First-principles data

Compound, Space group, Case, Method, Calculated VBM–CBM gap [eV], experiment
NaLiIn2O4, I-4, -, M05, 4.11, -
Sr2BiSbO6, C2/m, -, HLE17, 2.52, -
Pt2B, Fm-3m, -, PBEsol, 0.00, -
gallium telluride (GaTe), R-3m, uniaxial strain ∥ [11-20]: -1.5%, TPSS, 0.25, "unstrained GaTe (layered, C2/m): band gap 1.8 eV (0 K)"